First-principles data

formula & space group & system & method & remark & result & experiment \\
\hline
Au-Al compound AuAl & #62 & - & HISS & doubtful: it relaxed to a cell whose proportions differ from the given one's by over 8% & density of states within about 0.2 eV of the Fermi level 0.189 states/eV per atom & - \\
HfThBr8 & I-4m2 & - & DFT-HSE06 & - & volume 30.4 Å³ per atom & - \\
barium cadmium oxide (Ba₂CdO₃) & #164 & - & DFT-PBEsol & - & lowest optical phonon at the zone centre (negative if imaginary) 58.79 cm⁻¹; mean electronic relative permittivity 5.032; long-wavelength refractive index (mean over directions) 2.243; birefringence (extraordinary less ordinary index) -0.081 & - \\
NiPtF6 & R-3 & - & DFT-r2SCAN & - & lattice constant a 4.915 Å; lattice constant c 13.64 Å; density 6.422 g/cm³; mean distance to the nearest neighbour 1.954 Å & a = 4.94, c = 13.69 Å (LiSbF6 type, powder), density = 6.35 g/cm³ (LiSbF6 type, powder) \\
Li2SiSe2S & Cc & - & SevenNet-l3i5 (machine-learned potential) & - & transverse speed of sound in a polycrystal 2.114 km/s; elastic Debye temperature 249.3 K & - \\
Cd2Ta2O7 & Fd-3m & - & HISS+SOC & - & theoretical smallest direct gap 4.841 eV & - \\
Sr-Cu-Ag compound SrCuAg & #187 & - & DFT-HSE06 & - & density of states within about 0.2 eV of the Fermi level 0.317 states/eV per atom & - \\
LaPt2Al & R-3m & - & DFT-r2SCAN & - & density of states within about 0.2 eV of the Fermi level 0.541 states/eV per atom; mean Fermi velocity 5.432 10⁵ m/s & - \\
silver copper vanadium oxide (AgCuV₂O₄) & #187 & - & PBEsol+DMFT & - & largest lasting moment of a d shell in the paramagnet 0.764 μB; largest instantaneous moment of a d shell 1.785 μB; mass enhancement of the quasiparticles 1.988 & - \\
La-Ag-Au compound LaAgAu₃ & #44 & - & DFT-PBEsol & - & formation energy -0.48 eV per atom & - \\
ilmenite-type ZnGeO₃ & - & -1.2% biaxial strain in the (0001) plane & DFT-PBEsol & without LO-TO splitting & highest zone-center phonon frequency 690 cm⁻¹ & - \\
magnesium bismuth fluoride (MgBi₂F₈) & #12 & - & DFT-HSE06 & - & theoretical band gap 6.38 eV & - \\
vanadium nitride (V₃N) & #182 & on the lattice of W3N & DFT (LDA) & - & density of states within about 0.2 eV of the Fermi level 1.034 states/eV per atom & - \\
Ga₃AlSbAs₃ & #38 & - & r2SCANh & - & theoretical band gap 0.74 eV & - \\
KAgSe & P4/nmm & +3.6% shear strain between [001] and [110] & DFT-PBEsol & without LO-TO splitting & highest zone-center phonon frequency 150 cm⁻¹ & - \\
CoB & Cmcm & +1.12% shear strain between [010] and [100] & DFT-HSE06 & - & density of states within about 0.2 eV of the Fermi level 0.178 states/eV per atom; mean Fermi velocity 4.639 10⁵ m/s; energy relative to the unstrained cell 0.539 meV/atom; shear stress 2.048 GPa & - \\
LiNbO3-type ZnTiO3 & R3c & - & rigid-ion Morse (force field) & - & volume 10.1 Å³ per atom & - \\
ZrIrCuIn & F-43m & - & DFT-HSE06 & - & bulk modulus 164 GPa & - \\
OsTlOCl₄ & #12 & - & DFT (LDA) & doubtful: it includes the strain energy of another functional's geometry & formation energy -1.02 eV per atom & - \\
Mn₄Fe₂GeSi & #115 & - & PET-OMat-S (machine-learned potential) & - & formation energy -0.26 eV per atom & - \\
VTaCB & #187 & - & DFT-r2SCAN & - & resistivity at 300 K 16.2 μΩ cm & - \\
MgYAu2Hg2 & P-3m1 & - & HSE12s & without LO-TO splitting & highest zone-center phonon frequency 227 cm⁻¹ & - \\
stannite-type Cu₂CdSiTe₄ & - & +1% biaxial strain in the (110) plane & SevenNet-l3i5+D3(BJ) (machine-learned potential) & - & volume 27.6 Å³ per atom & - \\
Ni3Pb & P63/mmc & - & DFT-HSE06 & - & elastic constant C33 272.2 GPa; elastic constant C44 45.05 GPa; Poisson's ratio (Hill average) 0.336; longitudinal speed of sound in a polycrystal 4.458 km/s; transverse speed of sound in a polycrystal 2.217 km/s; elastic Debye temperature 313.2 K & - \\